DFT results

[r2SCAN] CaLaPd4Sn2 (space group P-6m2): calcium 3d density of states at the Fermi energy per eV per calcium atom = 0.28, lanthanum 5d density of states at the Fermi energy per eV per lanthanum atom = 0.74, lanthanum 4f density of states at the Fermi energy per eV per lanthanum atom = 0.079, palladium 4d density of states at the Fermi energy per eV per palladium atom = 0.24, tin 5s density of states at the Fermi energy per eV per tin atom = 0.032, tin 5p density of states at the Fermi energy per eV per tin atom = 0.77
[r2SCAN] ZnRh3La2As4 (space group No. 115): lanthanum 5d density of states at the Fermi energy per eV per lanthanum atom = 0.32, lanthanum 4f density of states at the Fermi energy per eV per lanthanum atom = 0.078, rhodium 4d density of states at the Fermi energy per eV per rhodium atom = 0.50, zinc 3d density of states at the Fermi energy per eV per zinc atom = 0.009, arsenic 4s density of states at the Fermi energy per eV per arsenic atom = 0.050, arsenic 4p density of states at the Fermi energy per eV per arsenic atom = 0.24
[r2SCAN] Ca3Mg4Sn4 (space group Immm): calcium 3d density of states at the Fermi energy per eV per calcium atom = 0.16, tin 5s density of states at the Fermi energy per eV per tin atom = 0.015, tin 5p density of states at the Fermi energy per eV per tin atom = 0.17
[r²SCAN+rVV10] Bi-IV (space group Cmce): bismuth 6s density of states at the Fermi energy per eV per bismuth atom = 0.027, bismuth 6p density of states at the Fermi energy per eV per bismuth atom = 0.41
[r2SCAN] TiPd5Sb (space group P4/mmm): titanium 3d density of states at the Fermi energy per eV per titanium atom = 0.72, palladium 4d density of states at the Fermi energy per eV per palladium atom = 0.19, antimony 5s density of states at the Fermi energy per eV per antimony atom = 0.11, antimony 5p density of states at the Fermi energy per eV per antimony atom = 0.36
[r2SCAN] Zr5HfN5 (space group No. 12): hafnium 5d density of states at the Fermi energy per eV per hafnium atom = 0.26, zirconium 4d density of states at the Fermi energy per eV per zirconium atom = 0.68, nitrogen 2p density of states at the Fermi energy per eV per nitrogen atom = 0.10
[r2SCAN] YLaPS (space group No. 160): lanthanum 5d density of states at the Fermi energy per eV per lanthanum atom = 0.58, lanthanum 4f density of states at the Fermi energy per eV per lanthanum atom = 0.11, yttrium 4d density of states at the Fermi energy per eV per yttrium atom = 0.48, phosphorus 3p density of states at the Fermi energy per eV per phosphorus atom = 0.070, sulfur 3p density of states at the Fermi energy per eV per sulfur atom = 0.063
[r2SCAN] Zr3Sn4Sb2 (space group C2): zirconium 4d density of states at the Fermi energy per eV per zirconium atom = 0.52, tin 5s density of states at the Fermi energy per eV per tin atom = 0.037, tin 5p density of states at the Fermi energy per eV per tin atom = 0.18, antimony 5s density of states at the Fermi energy per eV per antimony atom = 0.035, antimony 5p density of states at the Fermi energy per eV per antimony atom = 0.15